post-reactive complex for TaCl₅ + Ga(CH₃)₃ → Ta(CH₃)Cl₄ + Ga(CH₃)₂Cl (ligand exchange, gas phase), total electron spin 0
functional: PW6B95-D3(BJ)//ωB97X-D3(BJ)
remark: not checked against measurements
enthalpy relative to the separated reactants at 298 K: -84.8 kJ/mol

reaction Ru(EtCp)2* → Ru(cyclo[C(CHCH3)CHCHCHCH])(EtCp)* + H* on Ru(0001) precovered with 7.5 CO per nm², 1.59 nm² surface supercell
functional: r2SCAN+rVV10//rev-vdW-DF2
remark: the same calculation in rev-vdW-DF2 missed its lab check on clean surfaces' barriers
activation energy (Ea) relative to the adsorbed reactant state: 0.46 eV
change in transition-state energy from the clean surface, with both energies relative to the gas: -0.30 eV

splitting of the silicon model compound Si(OH)₃-SiH(SiH₃)₂ at the Si-Si bond by the HF₂⁻ anion in water, extra explicit waters: 3, etchant: 1 M, mechanism: associative
functional: LC-ωPBE-D3(BJ)/SMD//B3LYP-D4
remark: this method missed its lab check; the change with temperature is unreliable
decadic logarithm of the Eyring–Polanyi rate per bond in s⁻¹ at 80 °C with etchant at 1 mol dm⁻³: 1.1

hexagonal MoC in P-6m2, No. 187, Rh diffusion by exchange with a vacancy, at a C lattice site with a paired C vacancy, rich limits bounded by the pure elements or by spontaneously forming vacancies, no competing compounds included
functional: optB86b-vdW on r2SCAN geometries
remark: the same calculation in r2SCAN missed its lab check; an upper bound; diffusion in real samples may be far faster
activation energy of diffusion with equilibrium vacancies, Mo-rich: 3.46 eV
activation energy of diffusion with equilibrium vacancies, C-rich: 3.91 eV

reaction Mo(CH2CHCH2)Cp(CO)2* + O* → MoCp(CO)2* + CH2CH(CH2)O* on Mo(110) precovered with 9.1 O per nm², 1.75 nm² surface supercell
functional: harmonic transition-state theory on RPBE//rev-vdW-DF2
remark: the barrier may be too high, as the path starts above the reactants' lowest state; the layer rearranges into a higher form than its reference, and a lower one may exist; the barrier may be too low, as DFT didn't follow the whole path; DFT didn't follow the whole path; may be too fast, as any rise to the separated fragments isn't counted
log10 of the forward rate constant in s⁻¹ at 200 °C, per site at unit coverages: -11.3
log10 of the forward rate constant in s⁻¹ at 300 °C, per site at unit coverages: -7.2
log10 of the forward rate constant in s⁻¹ at 400 °C, per site at unit coverages: -4.3

cubic BN in F-43m, No. 216, Mg-vacancy pair (Mg(B)–V(N)), charge -1, spin 1/2, about Cs symmetry, nucleus: N with 4 B at 1.54 to 1.59 Å, 4.12 Å from the atom with the most spin, mean of 2 alike
functional: HSE
¹⁴N isotropic hyperfine coupling constant: 8.05 MHz
axial part b of the ¹⁴N hyperfine interaction (A∥ = a_iso + 2b): 1.04 MHz
¹⁴N quadrupole coupling constant e²qQ/h: -0.19 MHz
η_EFG: 0.85
net spin within the atom's Voronoi cell: 0.019 electrons
net s-electron spin within the atom's projector augmented-wave sphere: 0.003 electrons

free-standing TiO₂(110) thin film (rutile, P42/mnm, 6 cation layers), 2x1 cell, bare film, Mg-doped at 1 Ti sites with 1 O vacancy, cell area 38 Å², dopants in the 2nd cation layer
functional: r2SCAN+rVV10
remark: this method missed its lab check
segregation energy relative to the film centre, negative if favourable: 0.096 eV per Mg

rutile TiO₂, clean (110) surface, ordered monolayer of the sulfonic acid C18H38O3S (R-SO3H → RSO3* + H*, R = octadecyl, H* on a surface anion)
functional: BEEF-vdW on rev-vdW-DF2 geometries
remark: this kind of calculation missed its lab check; sensitive to the slab's thickness; at one density or more, not every molecule is bonded to the surface; at one density or more, protons moved, so the layer isn't quite the equation's product
grafting density giving the lowest per-molecule energy (of 2.61, 3.49 and 5.23): 2.61 molecules/nm²

acetic acid adsorbed on Si(111), with one F on each top Si atom, molecular adsorbate, areal density 0.87 nm⁻²
functional: RPBE-D3//r2SCAN+rVV10
remark: not checked against measurements; an idealized termination
adsorption energy, negative when adsorption is favourable: -0.32 eV

amorphous ternary oxide containing gallium and zinc in a mole ratio of 1 to 2, Zn atom (bonded to 3 O and 1 H; to 4 O without the defect; 1.76 Å from the defect) at an O vacancy holding two H (charge 0; as two H on metals; the missing O was bonded to 1 Ga and 3 Zn; nearest metals Zn at 2.0 Å, Ga at 2.2 Å, Zn at 2.3 Å, Zn at 2.3 Å and Ga at 3.3 Å)
functional: r²SCAN
remark: not checked against measurements; a learned potential made the glass; with the core hole its sign may differ
initial-state Zn 1s core-level shift (CLS) from the mean Zn binding energy in the defect-free film: 0.72 eV
ΔEB(Zn 1s, initial state) with respect to the same site in the defect-free cell: 0.42 eV

bilayer of ZrSSe (S-Zr-Se from the bottom) on ZrSSe (Se-Zr-S from the bottom) sliding from AcB CaB to AcB AbC stacking, stacking notation starts at the bottom, capitals mark anions
functional: r2SCAN+rVV10
remark: this method missed its lab check
shear DW width (FK model): 4.70 nm

ligand redistribution between SiH₂Br₂ and SiH₄ in the gas phase, giving 2 SiH₃Br
functional: CCSD(T)//ωB97X-D3(BJ)
remark: not checked against measurements; its basis overbinds saddles with such heavy atoms, so the barrier is probably too low
enthalpy of activation at 298 K (singlet pathway, from separated reactants): 179.0 kJ/mol